Computed values

| Formula | Space group | System | Method | Remark | K0 [GPa] | observed |
|---|---|---|---|---|---|---|
| Nb₃Ru₂Mo₂ | No. 166 | - | HSE06 | - | 251 | - |
| AgAl2Se4 | P-42m | on the lattice of AgAl2Te4 | r2SCAN | - | 12 | - |
| Mg3HfRh8 | P3m1 | - | MACE-MPA-0 (machine-learned potential) | - | 149 | - |
| MgSc₂Ni | No. 123 | - | MACE-MPA-0 (machine-learned potential) | - | 60 | - |
| TaRhCu₂Ni₂ | No. 44 | - | PBEsol | - | 240 | - |
| CaIr₂Pb₇ | No. 139 | - | r2SCAN | - | 66 | - |
| Fe5Ni6Ge | C2/m | - | MACE-MPA-0 (machine-learned potential) | - | 176 | - |
| Sc₄P₃Bi | No. 221 | on the lattice of Y4P3Bi | PBEsol | - | 41 | - |
| Nb6Cr5Ni | Immm | - | PBEsol | - | 218 | - |
| BaSi₄O₉ | No. 5 | - | MACE-MPA-0 (machine-learned potential) | - | 142 | - |
| NaLaHf₂O₆ | No. 123 | - | MACE-MPA-0 (machine-learned potential) | - | 173 | - |
| Cr₅W₂ | No. 139 | - | PET-OMat-S (machine-learned potential) | - | 213 | - |
| V₂CrFe | No. 225 | on the lattice of V2MoFe | r2SCAN | doubtful | 109 | - |
| Co₂PtCu | No. 47 | - | LDA | - | 249 | - |
| IrCu7 | P-6m2 | - | SevenNet-0 (machine-learned potential) | - | 126 | - |
| TiCoNi2 | P4/mmm | - | PBEsol | - | 218 | - |
| Ta₂Sn₂S₆TeSe | No. 8 | - | PET-OMAD-S (machine-learned potential) | - | 21 | - |
| Mg₂HfPb | No. 123 | - | MACE-MPA-0 (machine-learned potential) | - | 63 | - |
| LiZrRhSi | F-43m | - | WC | - | 154 | - |
| As2SnTeSe4 | P1 | - | PET-OMAD-S+D3(BJ) (machine-learned potential) | - | 22 | - |
| Sc₂Zn | No. 139 | - | MACE-MPA-0 (machine-learned potential) | - | 51 | - |
| PbSe | No. 186 | - | BEEF-vdW | doubtful: it relaxed to a cell whose proportions differ from the given one's by over 8% | 12 | PbSe (cubic, Fm-3m): bulk modulus = 54 GPa (from elastic constants) |
| CoTi2Si2 | C2/m | - | PET-OMat-S (machine-learned potential) | - | 160 | - |
| Ca₆SnSiNF | No. 216 | - | HISS | - | 52 | - |